According to DFT-r2SCAN, trirutile Cr₂MoO₆ has a largest site-resolved magnetic moment of 2.30 μB, a Js of 0.00 T and a magnetic energy difference ΔE = E_other − EFM (lowest-energy other order) of -30 meV per magnetic atom. At the DFT-PBE level, TiMnGa in P6₃/mmc, hexagonal shows a largest site-resolved magnetic moment of 2.65 μB, a Js of 0.51 T, a modulus of the electron spin polarization P(EF) of 20 % and a magnetic energy difference ΔE = E_other − EFM (lowest-energy other order) of 46 meV per magnetic atom.